DFT results

r2SCAN run on LaB₂C in Pbam, no. 55, (011) slab finished: γ_surf = 1.5 J m⁻²